{"compound": "TMS-functionalized α-cristobalite SiO₂(101) with 2.4 O-TMS and 2.4 OH per nm²", "system": "C atom (in C4H8O; bonded to 2 H and 2 C; one of 2 alike) of reacted butanal (turned into C5H11O (with CH3 from the slab, on Si)), at a coverage of 0.61/nm²", "method": "PBEsol ΔSCF on r2SCAN+rVV10 geometries", "remark": "its lab check passed, but had no case like this; one of several forms of this termination; other products may be lower", "C 1s XPS peak position on a binding-energy scale zeroed at the adsorbate-free surface's vacuum level and calibrated with one measured line [eV]": 289.69}